Simulation summary

[HSE06 on r2SCAN geometries] melt-quenched amorphous InGaZnO4 (quench rate 3 K/ps), O atom (of a hydroxyl; neighbours Ga at 1.97 Å (which has 5 O), In at 2.14 Å (5 O); H at 0.987 Å; 0.99 Å from the defect) at an O vacancy holding two H (charge +2; as one H on metal and a hydroxyl; the missing O was bonded to 3 In and 1 Zn; nearest metals In at 2.1 Å, In at 2.1 Å, In at 2.6 Å, Zn at 2.7 Å and Ga at 3.2 Å) (remark: such values missed their lab check; a learned potential made the glass): quadrupole coupling C_Q of ¹⁷O = -5.48 MHz, field-gradient asymmetry η = 0.69